DFT results

We ran r²SCAN on the symmetric [11̄0] tilt boundary Σ19 (116) with Si solute in its core in body-centred cubic Mo (with 1.63 solute atoms per square nanometre) (remark: this method missed its lab check) and found that its most negative segregation energy among the sites, from the most stable site in bulk Mo (negative = attractive) is -1.62 eV.